DFT results

La3Ir2Pd2Si4 (lanthanum iridium palladium silicide) [#71] by DFT (r2SCAN) → shear modulus G 53.9 GPa, E 142 GPa, Poisson's ratio ν 0.32, calculated density 8.52 g cm⁻³, modulus of hydrostatic compression 128 GPa, A^U 0.24
Ca2Pt7GaSi3 (calcium platinum gallium silicide) [#119] by DFT (r2SCAN) → shear modulus G 54.4 GPa, E 146 GPa, Poisson's ratio ν 0.34, calculated density 11.9 g cm⁻³, modulus of hydrostatic compression 155 GPa, A^U 0.10
Y5Sc5Si6 [Amm2] by DFT (r2SCAN) → shear modulus G 65.4 GPa, E 155 GPa, Poisson's ratio ν 0.19, calculated density 3.95 g cm⁻³, modulus of hydrostatic compression 81.7 GPa, A^U 0.11
NdB4 (neodymium boride) [#127] by DFT (r2SCAN) → shear modulus G 160 GPa, E 371 GPa, Poisson's ratio ν 0.16, calculated density 5.77 g cm⁻³, modulus of hydrostatic compression 180 GPa, A^U 0.11 [experiment: density 5.83 g/cm³ (tetragonal, theoretical density from lattice)]
BaMn6O12 [C2/m] by r2SCAN+U → shear modulus G 47.6 GPa, E 129 GPa, Poisson's ratio ν 0.35, calculated density 5.17 g cm⁻³, modulus of hydrostatic compression 131 GPa, A^U 4.1
CCl2F2 [#43] by r2SCAN+rVV10 → shear modulus G 3.4 GPa, E 9.2 GPa, Poisson's ratio ν 0.33, calculated density 2.14 g cm⁻³, modulus of hydrostatic compression 9.1 GPa, A^U 1.1
Pd7SnP2 (palladium tin phosphide) [#139] by DFT (r2SCAN) → shear modulus G 41.8 GPa, E 116 GPa, Poisson's ratio ν 0.39, calculated density 9.90 g cm⁻³, modulus of hydrostatic compression 169 GPa, A^U 1.1
TbRhSi3 (terbium rhodium silicide) [#107] by DFT (r2SCAN) → shear modulus G 60.8 GPa, E 158 GPa, Poisson's ratio ν 0.30, calculated density 6.82 g cm⁻³, modulus of hydrostatic compression 131 GPa, A^U 0.05
Er2Mg2Ru [I4/mmm] by DFT (r2SCAN) → shear modulus G 33.8 GPa, E 85.0 GPa, Poisson's ratio ν 0.26, calculated density 6.97 g cm⁻³, modulus of hydrostatic compression 53.9 GPa, A^U 1.5
ordered Ba0.75Sr0.25S [#123] by r2SCAN+rVV10 → shear modulus G 28.1 GPa, E 70.5 GPa, Poisson's ratio ν 0.26, calculated density 4.15 g cm⁻³, modulus of hydrostatic compression 48.0 GPa, A^U 0.89
Sr-Ga-Sn compound Sr2GaSn2 [#12] by DFT (r2SCAN) → shear modulus G 21.3 GPa, E 53.8 GPa, Poisson's ratio ν 0.26, calculated density 5.28 g cm⁻³, modulus of hydrostatic compression 37.6 GPa, A^U 0.56
MnP4O12 [#4] by r2SCAN+U → shear modulus G 28.0 GPa, E 65.6 GPa, Poisson's ratio ν 0.17, calculated density 2.61 g cm⁻³, modulus of hydrostatic compression 26.2 GPa, A^U 1.7